Simulation summary

LaPt2Ge2 (P4/nmm) (no spin) was studied in DFT-r2SCAN, where its ρ_calc equals 11.50 g/cm^3, its cohesive energy per atom equals 5.64 eV/atom and its total DOS at the Fermi energy equals 0.53 per eV per atom.

Ba3GaO5 (I4/mcm) was studied in DFT-r2SCAN, where its ρ_calc equals 6.02 g/cm^3, its decomposition energy ΔEd (compound minus competing phases) equals 56 meV atom⁻¹, its cohesive energy per atom equals 5.07 eV/atom and its total DOS at the Fermi energy equals 0.58 per eV per atom.

ordered MgTe0.25Se0.75 (Pmn2_1) was studied in r²SCAN+rVV10, where its ρ_calc equals 3.46 g/cm^3, its decomposition energy ΔEd (compound minus competing phases) equals 22 meV atom⁻¹ and its cohesive energy per atom equals 3.57 eV/atom.

Within DFT-r2SCAN, LiHf2H6 (I4/mmm) is found to have a ρ_calc of 8.03 g/cm^3, a decomposition energy ΔEd (compound minus competing phases) of -3 meV atom⁻¹, a cohesive energy per atom of 3.65 eV/atom and a total DOS at the Fermi energy of 0.10 per eV per atom.